Computed values

Within r²SCAN, Zr6NbZn5 (space group Immm, No. 71) is found to have a C44 of 60.8 GPa, a C55 of 18.0 GPa and a C66 of 50.3 GPa. Within r²SCAN, Gd3CoAlS7 (space group P63, No. 173) is found to have a C11 of 111 GPa, a C12 of 35.2 GPa, a C13 of 47.1 GPa, a C33 of 105 GPa and a C44 of 38.5 GPa. Within r²SCAN, Mg2CuIn (space group P63/mmc, No. 194) is found to have a C11 of 120 GPa, a C12 of 68.1 GPa, a C13 of 19.9 GPa, a C33 of 111 GPa and a C44 of 25.0 GPa. Within r2SCAN+rVV10, C12H12N2O4 (space group P-1, No. 2) is found to have a C24 of 5.6 GPa, a C25 of 1.7 GPa, a C26 of 5.4 GPa, a C34 of 17.6 GPa, a C35 of 23.7 GPa and a C36 of 8.2 GPa. Within r2SCAN+rVV10, BaMnSnSe4 (space group Fdd2) is found to have a C44 of 12.3 GPa, a C55 of 18.9 GPa and a C66 of 12.5 GPa. C16H6F10N2 (space group P-1, No. 2) was studied in r2SCAN+rVV10, where its C44 equals 11.4 GPa, its C55 equals 4.4 GPa, its C66 equals 7.1 GPa, its C14 equals -1.1 GPa, its C15 equals 0.2 GPa and its C16 equals 1.9 GPa. Within r2SCAN+rVV10, antifluorite Na2Po is found to have a C11 of 31.9 GPa, a C12 of 12.7 GPa and a C44 of 11.6 GPa. Within r²SCAN, Mo2N (space group Pmm2) is found to have a C44 of 129 GPa, a C55 of 3.5 GPa and a C66 of 147 GPa.